DFT results

Within r2SCAN, GaSnV₄ (space group P4/mmm, tetragonal) is found to have an interband imaginary permittivity ε″ at 3 eV of 25 and an interband imaginary permittivity ε″ at 5 eV of 9.7.
CuMnTi₂ (space group Fm-3m, cubic) was studied in r2SCAN, where its interband imaginary permittivity ε″ at 0.5 eV equals 44, its interband imaginary permittivity ε″ at 0.75 eV equals 40, its interband imaginary permittivity ε″ at 1 eV equals 37, its interband imaginary permittivity ε″ at 1.25 eV equals 39, its interband imaginary permittivity ε″ at 1.5 eV equals 34 and its interband imaginary permittivity ε″ at 2 eV equals 19.